First-principles data

crystal	space group	functional	remark	energy of formation [eV per atom]	measured
cobalt platinum silicide CoPtSi4	R-3m	MS0	-	-0.32	-
RbTlPb2Cl6	R3	HSE	-	-1.39	-
CV2	P-3m1	RPA@r2SCAN	doubtful: it includes the strain energy of another functional's geometry	-0.49	CV2 (phase not stated): formation enthalpy -147.5 kJ/mol (298 K)
Pt2ZnGa2	P-3m1	MACE-MPA-0 (machine-learned potential)	-	-0.60	-